{"compound": "ScSe2", "space_group": "C2/m", "method": "DD-RSH-CAM with spin-orbit coupling", "computed minimum direct energy gap less the fundamental gap with the dielectric-dependent range-separated hybrid DD-RSH-CAM [eV]": 0.82}
{"compound": "Sc₂MgO₄", "space_group": "Pnma", "method": "DD-RSH-CAM", "computed minimum direct energy gap less the fundamental gap with the dielectric-dependent range-separated hybrid DD-RSH-CAM [eV]": 0.00}